r2SCAN run on P at the Σ3 (111)[1-10] symmetric tilt grain boundary of bcc W, most energetically favourable site, 1 impurity atom per 0.70 nm² finished: smallest P-W spacing around the P solute = 2.24 Å, P solute charge from Bader analysis = -1.04 e, V_Vor(P solute) = 13.4 Å³